First-principles data

| crystal | symmetry | functional | remark | energy of formation [eV/atom] |
|---|---|---|---|---|
| Ag2CoRu | Fm-3m | r2SCAN | doubtful: it includes the strain energy of another functional's geometry | 0.71 |